Crystal	Space group	System	Functional	Remark	Result	experiment
Zr3ScS4 (zirconium scandium sulfide)	Pm-3m, no. 221	-	WC	-	average DOS within approximately ±0.4 eV of the Fermi level 0.644 states/eV per atom	-
PbSrTi2O6	P4/mmm	at 2 GPa	optB88-vdW	-	calculated band-gap energy 1.90 eV	Pb0.5Sr0.5TiO3 (alloy): optical gap = 3.55 eV (film)
L12-ordered Pt3Ni	-	-	PET-OMat-S (machine-learned potential)	-	isotropic shear modulus μ (Hill approximation) 74.72 GPa; E_Hill 201.7 GPa; elastic stiffness constant C11 295.4 GPa; elastic stiffness constant C12 188.0 GPa; elastic stiffness constant C44 93.19 GPa; Poisson's ratio (Hill) 0.350	-
ScAgSe2 (scandium silver selenide)	P3m1, no. 156	-	PBEsol	-	cell volume per atom 22.9 Å^3/atom	-
intermetallic AgCu7	P-6m2, no. 187	at 6 GPa	r²SCAN	-	average DOS within approximately ±0.2 eV of the Fermi level 0.294 states/eV per atom	-
BaAl2HfO6 (barium aluminum hafnium oxide)	P4/mmm, no. 123	-	LAK	-	cell volume per atom 10.6 Å^3/atom	-
C8H10	Pbca, no. 61	-	HSE06+D3	-	lowest Γ-point phonon frequency excluding acoustic modes (imaginary reported as negative) 15.97 cm-1	-
intermetallic Co5Pd2Ni5	C2/m, no. 12	-3% biaxial strain in the (010) plane	EAM (force field)	-	strain-induced change in total energy 12.98 meV/atom; direction-averaged in-plane stress σ_ip (positive for tension) -6.364 GPa	-
full-Heusler ZrCo2Ga	Fm-3m	-	PBEsol	-	average DOS within approximately ±0.2 eV of the Fermi level 0.477 states/eV per atom; mean Fermi speed 2.960 10⁵ m/s; spin polarisation in the vicinity of the Fermi level 60.74 %; isotropic shear modulus μ (Hill approximation) 77.07 GPa; E_Hill 202.9 GPa; elastic stiffness constant C11 263.6 GPa	-
Ga6InP4Sb3	Cm, no. 8	+1% uniaxial strain along [010]	r²SCANh	-	calculated band-gap energy 0.86 eV	-
C28H16N2	C2/c, no. 15	+2.4% shear strain between [010] and [001]	rVV10	doubtful: the cell isn't fully relaxed	m_e* 4.18 m_0	-
intermetallic Mg3Y4Fe2	P2/m, no. 10	-	PBEsol	-	net spin moment 0.25 μB/atom	-
CaMg2CdTe3Se	C2/m	-	HSE06	-	calculated band-gap energy 0.98 eV	-
FePSe4	C2/m, no. 12	-	PBEsol+DMFT	-	maximum PM-phase persistent d-shell moment 1.171 μB; maximum short-time (τ = 0) d-shell moment 1.899 μB; QP mass enhancement 3.359	-
Cu2ZnSnSSe3	P1	-1% uniaxial strain along [001]	r²SCAN	-	cell volume per atom 22.2 Å^3/atom	-
MnSiAl2	I4/mmm	-	LDA	-	average DOS within approximately ±0.2 eV of the Fermi level 0.942 states/eV per atom; mean Fermi speed 2.778 10⁵ m/s; spin polarisation in the vicinity of the Fermi level -37.48 %; largest atomic spin magnetic moment 1.398 μB	-